MnPd5 (P-62m) | DFT-r2SCAN | m(Mn) 4.23 Bohr magnetons
ScTiCu4Al2 (P4/mmm) | DFT-r2SCAN | average partial charge on scandium by Bader partitioning 1.49 e | average partial charge on titanium by Bader partitioning 1.35 e | average partial charge on copper by Bader partitioning -1.24 e | average partial charge on aluminum by Bader partitioning 1.06 e
Au3 I1 K4 (R-3m) | DFT-HSE06 | computed Eg (direct) 2.34 eV | computed SOC-corrected band gap 1.15 eV | computed smallest same-k valence-to-conduction gap with SOC 2.18 eV
Au5 Ca2 Ga4 (Fmmm) | DFT-r2SCAN | plasma frequency ωp 4.41 eV | Fermi velocity vF (rms) 6.70 ×10⁵ m/s | interconnect figure of merit ρλ 18.1 ×10⁻¹⁶ Ω m² | smallest principal plasma frequency 3.80 eV | ωp,max 5.10 eV | resistivity × MFP along the best axis 14.5 ×10⁻¹⁶ Ω m²